r2SCAN+rVV10 predicts that the band of the C-C stretch of CH2 bonded to C and Si (mixed with the C-C stretch of CH3 bonded to C; rock of CH3 bonded to C; the lower in wavenumber of 2 such; one mode per cell) at the reacting site after the step O-H* + Si(nPr)Cl3 → O-Si(nPr)Cl2* + HCl on hydroxylated m-HfO$_{2}$($\bar{1}$11) with 2.3 terminal and 2.3 bridging OH groups per nm² (1.3 nm² cell) (remark: the product may have lower forms) has a mean internuclear distance r of the bonds taking part in the stretch of 1.529 Å, a Cartesian interatomic force constant along the bond of 16.8 eV/Å² and a relative weight of the specified vibration in the band of 31 %.